First-principles data

formula; system; functional; remark; result
unsupported (010) nanosheet comprising 6 cationic layers of orthorhombic Pca21-ZrO₂; ε_biaxial = -3%, bare slab, polar axis ∥ [001]; r2SCAN+rVV10; not checked against measurements; "average bond distance in metal layer 1 counting from the face with the higher vacuum energy 2.051 Å; average bond distance in metal layer 2 counting from the face with the higher vacuum energy 2.096 Å; average bond distance in metal layer 3 counting from the face with the higher vacuum energy 2.141 Å; average bond distance in metal layer 4 counting from the face with the higher vacuum energy 2.133 Å; average bond distance in metal layer 5 counting from the face with the higher vacuum energy 2.101 Å; average bond distance in metal layer 6 counting from the face with the higher vacuum energy 2.064 Å"
slab model of the monoclinic HfO₂ (011) surface (P21/c, free-standing, 8 cation layers); 2 H₂O adsorbed on each surface per 37 Å² cell; r2SCAN+rVV10; not checked against measurements; "average bond distance in metal layer 1 counting inward from the surface (mean of top and bottom) 2.091 Å; average bond distance in metal layer 2 counting inward from the surface (mean of top and bottom) 2.118 Å; average bond distance in metal layer 3 counting inward from the surface (mean of top and bottom) 2.123 Å; average bond distance in metal layer 4 counting inward from the surface (mean of top and bottom) 2.123 Å"
slab model of the monoclinic Hf₀.₅Zr₀.₅O₂ (001) surface (P21/c, free-standing, 8 cation layers); Hf and Zr ordered on alternate planes, bare slab with its in-plane cell relaxed, areas taken before relaxation; r2SCAN+rVV10; not checked against measurements; "average bond distance in metal layer 1 counting from the face with the higher vacuum energy 2.054 Å; average bond distance in metal layer 2 counting from the face with the higher vacuum energy 2.115 Å; average bond distance in metal layer 3 counting from the face with the higher vacuum energy 2.121 Å; average bond distance in metal layer 4 counting from the face with the higher vacuum energy 2.122 Å; average bond distance in metal layer 5 counting from the face with the higher vacuum energy 2.124 Å; average bond distance in metal layer 6 counting from the face with the higher vacuum energy 2.119 Å"